Computed values

compound; space group; case; theory; remark; result
short-circuited RuAl(110)/Hf0.5Zr0.5O2(001)/RuAl(110) capacitor with a ferroelectric Pca2_1 film; -; 8 cation planes thick, ordered alloy, CsCl-type RuAl strained to fit the film, abrupt single-domain model, polarization counted from cubic fluorite, with 1/2 F added for each outermost cation at its top interface, at the bottom electrode; LDA on r2SCAN+rVV10 geometries; "the same calculation in r2SCAN+rVV10 missed its lab check; includes any change in the interface's bonding"; change in the electron barrier on polarization switching (pointing away from the electrode minus toward it) -0.05 eV
a-InGaO (In:Ga = 1:2); -; "O atom (neighbours Ga at 1.86 Å (which has 4 O), Ga at 1.88 Å (3 O), Ga at 2.00 Å (5 O); 3.51 Å from the defect) at an O vacancy holding one H (charge 0; as H on metal; the missing O was bonded to 2 In and 2 Ga; nearest metals Ga at 1.8 Å, In at 2.0 Å, In at 2.3 Å, Ga at 2.5 Å and Ga at 3.7 Å)"; LAK on r2SCAN geometries; "a learned potential made the glass; it may ionize in a larger cell; this form is never the stable one in HSE06"; "net s spin on the atom (in its PAW sphere) 0.005 electrons; net p spin on the atom (in its PAW sphere) 0.053 electrons"
CoSi2; Fm-3m; Ir migration by the vacancy mechanism, starting from Ir on Si's site and a vacancy of Si, whose lowest pair has Ir moved to Co's site; RPBE on r2SCAN geometries; "the same calculation in r2SCAN missed its lab check; an upper bound; a lower path may be missing"; activation energy of diffusion at a fixed vacancy concentration 1.58 eV
amorphous indium gallium zinc oxide with an atomic ratio of In:Ga:Zn = 2:1:2; -; "O atom (bonded to 1 In, 1 Ga and 1 Zn; to 1 In, 1 Ga and 2 Zn without the defect; 2.70 Å from the defect) at an O vacancy (charge 0; the missing O was bonded to 1 In, 1 Ga and 1 Zn; nearest metals Ga at 1.7 Å, Zn at 1.8 Å, Zn at 2.6 Å, In at 2.9 Å and Ga at 3.7 Å)"; HSE06 on r2SCAN geometries; "such values missed their lab check; a learned potential made the glass; the sign means little, as η is near 1"; quadrupole coupling C_Q of ¹⁷O 4.91 MHz